Computed values

formula  case  theory  remark  result
adsorption system of SF6 on hydroxylated HfO2(001) (monoclinic phase), 7.6 bridging OH nm^-2  molecular adsorption, coverage 0.95 nm⁻²  r²SCAN+rVV10  -  Q_Bader(adsorbate), net -0.03 e; shift in the local vacuum level above the surface upon adsorption -0.19 eV
α-cristobalite SiO2(101) at 4.9 OCH3/nm²  etch step (*O)3Si(OCH3) + H2O(g) → (*O)2Si(OCH3)(OH) + *OH (H2O breaking the Si-O back bond), 1.63 nm² supercell  transition-state theory on r²SCAN+rVV10  this method missed its lab check on barriers  decadic logarithm of the barrier-crossing frequency per vacant site in s⁻¹ from the gas at 1 Torr and 25 °C -18.8; decadic logarithm of the barrier-crossing frequency per vacant site in s⁻¹ from the gas at 1 Torr and 250 °C -10.0; decadic logarithm of the barrier-crossing frequency per vacant site in s⁻¹ from the gas at 1 Torr and 600 °C -5.2; base-10 logarithm of the first-order rate constant in s⁻¹ for reaction of the adsorbed reactant at 25 °C -15.8; base-10 logarithm of the first-order rate constant in s⁻¹ for reaction of the adsorbed reactant at 250 °C -4.0; base-10 logarithm of the first-order rate constant in s⁻¹ for reaction of the adsorbed reactant at 600 °C 2.2
SiH2Cl2* → SiH2Cl* + Cl* step on PtSi(011) with Si termination, axes b < a < c, and 17.7 Pt per nm² preadsorbed  1.58 nm² surface supercell  r²SCAN+rVV10//rev-vdW-DF2  the same calculation in rev-vdW-DF2 missed its lab check on clean surfaces' barriers; an adsorbed state may be short-lived; the path may rise further; only an estimate, as no saddle converged; further bonds break past the saddle  reverse E_a relative to isolated adsorbed products 0.98 eV
amorphous In-Ga-Zn-O (In:Ga:Zn = 1:4:1)  In atom (bonded to 6 O; 3.58 Å from the defect) at interstitial H (charge -1; as H on metal; nearest metals Ga at 1.8 Å, In at 1.9 Å, Ga at 2.8 Å, Ga at 3.0 Å and Zn at 3.2 Å)  LAK on r²SCAN geometries  such values missed their lab check, which had only other elements; a learned potential made the glass; usually not the lowest form at this charge  C_Q (e²qQ/h) of ¹¹⁵In 177 MHz
lone cobalt atom on platinum (111) carrying 25% of a monolayer of nitrogen  -  DFT (PBEsol)  not checked against measurements; the added element's arrangement is assumed  minimum activation energy for surface diffusion by hopping 0.404 eV
individual magnesium atom adsorbed on Si(111) whose outermost atoms are each terminated by one chlorine atom  -  HSE06+D3(BJ)//r²SCAN+rVV10  the same calculation in r2SCAN+rVV10 missed its lab check on metal adatoms; the adatom is metastable, as it's lower once it enters or rearranges the surface; the program warned about an electronic state  E_ads (vs. isolated atom, negative = bound) -0.882 eV
bare InP(110)  surface P atom (bonded to 3 In, and to N of the adsorbate; 0.3 Å below the adsorbate-free surface's top heavy atom) beside reacted Sn(NMe2)4 (split into C6H18N3Sn (on In) and C2H6N (on P)), coverage 0.68 per nm²  PBEsol ΔSCF on r²SCAN+rVV10 geometries  its lab check passed, but had no case like this; other products may be lower  P 2p3/2 core ionization energy (relative to the vacuum level of the surface with no adsorbate, calibrated using one experimental peak) 134.55 eV; P 2p3/2 core-level shift with respect to the substrate line 1.04 eV
dissociation of adsorbed CHOH into adsorbed HCO and H on Si/Ti-terminated C54 TiSi2(131) (a < b < c setting)  -  harmonic transition-state theory on optB88-vdW//rev-vdW-DF2  the same calculation in rev-vdW-DF2 missed its lab check on barriers  lg(k_fwd/s⁻¹) at 200 °C 8.2; lg(k_fwd/s⁻¹) at 300 °C 9.0; lg(k_fwd/s⁻¹) at 400 °C 9.6; log10 of the reverse reaction rate per site in s⁻¹ at unit coverages and 300 °C 1.1